DFT results

compound & symmetry & functional & r2SCAN gap with the coupling [eV] \\
\hline
Ra2OCl2 & Ibam & r2SCAN+SOC & 3.36 \\
CaY$_{2}$Si$_{3}$O$_{10}$ & #2 & r2SCAN+SOC & 5.75 \\
BaSrSiSe4 & P21/m & r2SCAN+SOC & 2.69 \\
Ti$_{2}$Pd$_{2}$GaBi & #122 & r2SCAN+SOC & 0.50 \\